Computed values

low-density non-crystalline InGaZnO₄ (mass density 5.53 g/cm³), O atom (bonded to 2 In, 1 Ga and 1 Zn; 3.30 Å from the defect) at an O vacancy (charge +2; the missing O was bonded to 2 In and 1 Ga; nearest metals In at 2.2 Å, Ga at 2.3 Å, In at 2.4 Å, In at 3.3 Å and Ga at 3.6 Å) | r²SCAN (remark: not checked against measurements; a learned potential made the glass; without the cell's charged background, about 0.2 eV higher per unit of positive charge; with the core hole its sign may differ) | initial-state O 1s core-level shift (CLS) from the mean O binding energy in the defect-free film 0.10 eV | initial-state contribution to the O 1s binding energy shift, referenced to the same atom with no defect present 0.13 eV